DFT results

r²SCAN+U gives Cs2NaTi3F12 (R-3m) an energy above hull of 0.0 meV/atom and a density of 3.59 g/cm³.
r2SCAN gives YIn5 (Cmmm) a mean Bader charge (Y) of 1.47 e and a mean Bader charge (In) of -0.29 e.
r2SCAN gives YbAuIn2 (#63) an elastic constant (C11) of 118 GPa, an elastic constant (C12) of 43.8 GPa, an elastic constant (C13) of 65.4 GPa, an elastic constant (C22) of 127 GPa, an elastic constant (C23) of 42.1 GPa and an elastic constant (C33) of 94.1 GPa.
r²SCAN+rVV10 shifted to the HSE06 gap gives CuMg2Cl6 (#12) a refractive index at long wavelengths of 1.81, an electronic permittivity of 3.26, a refractive index at 589 nm of 1.92, a birefringence at long wavelengths of 0.038, a birefringence at 589 nm of 0.100 and an onset of direct absorption at 1 per μm of 2.33 eV.
r2SCAN predicts that MnCo2Ni8 (#12) has a resistivity times mean free path along worst axis of 12.1 ×10⁻¹⁶ Ω m² and a spin polarisation of current of 79 %.
r²SCAN shifted to the HSE06 gap gives Na2Y2O(BO3)2 (#14) a refractive index at long wavelengths of 1.73, an electronic permittivity of 3.01, a refractive index at 589 nm of 1.75, a birefringence at long wavelengths of 0.029, a birefringence at 589 nm of 0.030 and a Abbe number of 57.
r2SCAN gives NdMgCu4 (#216) a reflectance (450 nm) of 53 %, a reflectance (550 nm) of 61 %, a reflectance (633 nm) of 64 % and a reflectance (650 nm) of 65 %.
r²SCAN shifted to the HSE06 gap predicts that LaHoPdSe3 (#11) (remark: 4f levels left out) has a theoretical onset above band gap of 0.73 eV, an onset of direct absorption at 10 per μm of 2.22 eV, a direct absorption at 589 nm of 7.9 per μm and an efficiency of an ideal solar cell 0.5 μm thick by direct absorption of 8.5 %.